LAK run on Ga2NiY (Cmcm), relaxed using the r2SCAN functional, a the shortest axis and b the longest finished: product ρλ of resistivity and mean free path (constant mean free path, along a) = 12.0 ×10⁻¹⁶ Ω m², product ρλ of resistivity and mean free path (constant mean free path, along b) = 21.3 ×10⁻¹⁶ Ω m², product ρλ of resistivity and mean free path (constant mean free path, along c) = 25.0 ×10⁻¹⁶ Ω m², product ρλ of resistivity and mean free path (constant mean free path, from the conductivity's mean over directions) = 17.6 ×10⁻¹⁶ Ω m²